Computed values

W3Cr2(110) (space group P4/mmm, no. 123), d_slab = 6.4 Å by r2SCAN+rVV10 => electron work function 4.98 eV
SrNi2Al9 (space group P6/mmm, no. 191), neutral Al vacancy (VAl) (10-fold site), 24-atom supercell by DFT (PBEsol) => average DOS within approximately ±0.4 eV of the Fermi level 0.295 states/eV per atom